Computed values

rhombohedral Cd₆SeTe₅ (space group R3) by Stillinger-Weber (force field) → atomic volume 32.9 Å3/atom
MgZn2Te3 (space group Pmn21) by PET-MAD-S 1.6 (machine-learned potential) → atomic volume 30.1 Å3/atom
tetragonal Co₅Ni (space group P4/mmm) by PET-OMat-S (machine-learned potential) → atomic volume 10.8 Å3/atom
NbAuPd (space group Cmme) by DFT-PBEsol (remark: doubtful: it relaxed to a cell whose proportions differ from the given one's by over 8%) → atomic volume 16.3 Å3/atom